[HSE06+SOC] K-Cd-Pb compound K2CdPb (Cmcm): ratio of c-axis electrical conductivity to relaxation time at 300 K without doping = 0.0059 ×10¹⁸ per Ω m s, ratio of c-axis electrical conductivity to relaxation time at 600 K without doping = 0.62 ×10¹⁸ per Ω m s, ratio of c-axis electrical conductivity to relaxation time at 900 K without doping = 3.9 ×10¹⁸ per Ω m s